DFT (r2SCAN) run on Nd6Y6B5I49 [C2] finished: D_calc = 3.35 g/cc, formation energy ΔE_cp relative to the most competing phases = 19 meV per atom
DFT (r2SCAN) run on Zr2Mo3C5 (zirconium molybdenum carbide) [P63/mmc] finished: D_calc = 7.88 g/cc, formation energy ΔE_cp relative to the most competing phases = 55 meV per atom, cohesive energy = 7.07 eV/atom, D(E_F) = 0.25 per eV per atom
DFT (r2SCAN) run on Mg2Cr3N5 (magnesium chromium nitride) [P63/mmc] finished: D_calc = 5.11 g/cc, formation energy ΔE_cp relative to the most competing phases = 42 meV per atom, cohesive energy = 4.61 eV/atom, D(E_F) = 0.35 per eV per atom
DFT (r2SCAN) run on Cs2BeTi3O8 (cesium beryllium titanium oxide) [P21] finished: D_calc = 3.56 g/cc, formation energy ΔE_cp relative to the most competing phases = 50 meV per atom, cohesive energy = 5.96 eV/atom
r²SCAN+rVV10 run on PrClF2 [Pnma] finished: D_calc = 5.06 g/cc, formation energy ΔE_cp relative to the most competing phases = 23 meV per atom
DFT (r2SCAN) run on pyrite-type tin dioxide [Pa-3] finished: D_calc = 7.54 g/cc, formation energy ΔE_cp relative to the most competing phases = 99 meV per atom, cohesive energy = 4.75 eV/atom [measured: SnO2 (P42/mnm): cohesive energy = 1381.1 kJ/mol (enthalpy of atomisation at 298.15 K); SnO2 (cassiterite, P42/mnm): density = 7.02 g/cm³ (mean value for mineral)]
r²SCAN+U+rVV10 run on T′-phase praseodymium cuprate finished: D_calc = 6.98 g/cc, formation energy ΔE_cp relative to the most competing phases = -15 meV per atom
DFT (r2SCAN) run on ZrGeO3 [P21/c] finished: D_calc = 5.02 g/cc, cohesive energy = 6.35 eV/atom
DFT (r2SCAN) run on magnesium nitride [R-3c], spin-paired calculation finished: D_calc = 2.80 g/cc, cohesive energy = 3.81 eV/atom [measured: Mg3N2 (Ia-3): cohesive energy = 442.96 kcal/mol (enthalpy of atomisation at 298.15 K); Mg3N2 (Mn2O3 type, Ia-3): density = 2.712 g/cm³]
r²SCAN+rVV10 run on CuInTa2S4 (copper indium tantalum sulfide) [P3m1] finished: D_calc = 7.59 g/cc, formation energy ΔE_cp relative to the most competing phases = 38 meV per atom, cohesive energy = 5.43 eV/atom, D(E_F) = 0.21 per eV per atom
DFT (r2SCAN) run on Li47TcO23N [Pm] finished: D_calc = 2.37 g/cc, formation energy ΔE_cp relative to the most competing phases = 155 meV per atom, cohesive energy = 3.86 eV/atom
DFT (r2SCAN) run on intermetallic Ru2IrPt2Au2 [I4/mmm] finished: D_calc = 18.37 g/cc, formation energy ΔE_cp relative to the most competing phases = 54 meV per atom, cohesive energy = 5.40 eV/atom, D(E_F) = 0.94 per eV per atom